Simulation summary

When a (010)-oriented surface of VPtNi (space group Imm2) (d_slab = 11.0 Å) is calculated with PW91, the work function Φ is 4.58 eV.

When LiCdPtSn (space group F-43m) is calculated with r2SCAN+rVV10, the mean density of states in a window of roughly ±0.2 eV centred on E_F is 0.257 states/eV per atom and the avg. Fermi velocity v_F is 10.21 10⁵ m/s.

When a neutral Se vacancy defect (VSe) in Bi2O2Se (space group I4/mmm) (relative to the pure elements, supercell of 25 atoms) is calculated with DFT-PBEsol, the defect formation energy is 2.67 eV.

We ran DFT-r2SCAN on the (010) surface of Ba3Al2Si2 (space group Immm) (7.5 Å film) (remark: doubtful: it includes the strain energy of another functional's geometry) and found that its E_surf is 0.83 J m⁻².

When a sheet of α-MgCl2 (space group R-3m) (2 layers) is calculated with DFT (LDA), the valence band maximum below the vacuum level is 8.35 eV.

We ran DFT-PBEsol on AgAu (space group P4/mmm) and found that its volume per atom is 16.7 Å³ per atom.

When the (100) surface of YTiSi (space group P4/nmm) (4.0 Å film) is calculated with PET-OMat-S (machine-learned potential), the E_surf is 1.39 J m⁻².

When a free-standing 2D crystal of PbSe is calculated with DFT-PBE, the unit-cell parameter a is 4.399 Å, the unit-cell edge length b is 4.405 Å, the mean NN distance is 2.823 Å, the thickness between the outermost atoms is 2.882 Å and the mean interatomic distance between lead and its 3 nearest neighbouring atoms is 3.015 Å.

We ran WC on NaLiTaNbO6 (space group R3) (remark: doubtful: it includes the strain energy of another functional's geometry) and found that its E_form is -2.71 eV/atom.

When the (11-20) surface of ZnSnN2 (space group P-6m2) (5.4 Å film) is calculated with DFT-PBEsol, the E_surf is 1.08 J m⁻².

We ran rev-vdW-DF2 on NbSSe (space group P-6m2) (remark: doubtful) and found that its mean density of states in a window of roughly ±0.4 eV centred on E_F is 0.692 states/eV per atom.

We ran r2SCAN+D3(BJ)-ATM on MoVS4 (space group P-3m1) and found that its mean density of states in a window of roughly ±0.4 eV centred on E_F is 0.146 states/eV per atom, its spin polarisation of the electronic states near the Fermi level is -33.42 % and its largest on-site spin moment is 0.838 Bohr magnetons.

We ran HSE06@PBE on O-site P (PO) in tetragonal ZrO2 (1 out of 16) and found that its computed energy gap between occupied and unoccupied states is 1.399 eV, its net spin magnetization integrated over the cell is 1 Bohr magnetons and its largest on-site spin moment is 0.236 Bohr magnetons.

When a (10-10)-oriented surface of CoPd (space group R-3m) (d_slab = 3.8 Å) is calculated with DFT-PBEsol, the mean NN distance is 2.448 Å, the distance between the top and bottom atomic planes of the slab is 2.831 Å and the shortest interatomic distance d_min is 2.304 Å.

We ran DFT (LDA) on a neutral Zn vacancy in Mg4ZnO5 (space group R-3m) (40-atom cell) and found that its net spin magnetization integrated over the cell is 1.992 Bohr magnetons and its largest on-site spin moment is 0.252 Bohr magnetons.

When a (10-10)-oriented surface of 1T-LiTiS2 (space group P-3m1) (d_slab = 11.7 Å) is calculated with DFT-PBE, the work function Φ is 4.54 eV.

We ran SCAN on a (110)-oriented surface of SnSi2 (space group I4/mmm) (d_slab = 9.4 Å) (remark: doubtful: it includes the strain energy of another functional's geometry) and found that its E_surf is 0.53 J m⁻².

We ran DFT-r2SCAN on a (110)-oriented surface of Li2AgGe (space group Fm-3m) (d_slab = 8.7 Å) and found that its work function Φ is 3.37 eV.

We ran DFT-PBEsol on RuCoAl2 (space group P4/mmm) and found that its mean density of states in a window of roughly ±0.2 eV centred on E_F is 0.597 states/eV per atom and its avg. Fermi velocity v_F is 3.791 10⁵ m/s.

When Ta3TiZn2Si2 (space group Fmm2) is calculated with DFT-PBEsol, the mean density of states in a window of roughly ±0.4 eV centred on E_F is 0.459 states/eV per atom.

When a (100)-oriented surface of PdNiGe (space group Pmn21) (d_slab = 5.9 Å) is calculated with DFT-r2SCAN, the work function Φ is 4.74 eV.

When VWN2 (space group P-6m2) is calculated with WC, the mean density of states in a window of roughly ±0.4 eV centred on E_F is 0.459 states/eV per atom.

When Sb-site P (PSb) in Ca4In4SbAs3 (space group R3m) (1 out of 4) is calculated with DFT-r2SCAN, the substitution energy is -0.30 eV.

When the (110) surface of Heusler Co2MnGa (space group Fm-3m) (8.1 Å film) is calculated with DFT-PBE, the E_surf is 2.09 J m⁻².